Computed values

- MnAg₂Na₄Cl₈ [#129]: r2SCAN+rVV10 E_f -1.65 eV per atom
- SnAl₂Se₂S₂ [#15]: DFT (PBEsol) E_f -0.80 eV per atom
- PbAl₃Au₂ [#166]: DFT (r2SCAN) E_f -0.35 eV per atom
- Ni2Mo3O8 [P63mc]: r2SCAN+rVV10 E_f -1.86 eV per atom
- SnSrN₂ [#122]: DFT (r2SCAN) E_f -0.49 eV per atom
- GeSi₁₁As [#8]: hybrid DFT (HSE06) E_f 0.01 eV per atom
- BiAlB₂O₆ [#167]: DFT (r2SCAN) E_f -2.47 eV per atom
- rock-salt YBi [Fm-3m]: DFT (r2SCAN) E_f -1.13 eV per atom [experiment: formation enthalpy -44 kcal/mol, or -0.954 eV/atom (NaCl type)]
- CsMgSb [P4/nmm]: r2SCAN+rVV10 E_f -0.76 eV per atom
- Cd₃PbSi₂O₉ [#14]: DFT (r2SCAN) E_f -1.93 eV per atom
- MgWO₄·H₂O [#2]: DFT (r2SCAN) E_f -2.08 eV per atom
- Na₄TeO₅ [#2]: r2SCAN+rVV10 E_f -1.75 eV per atom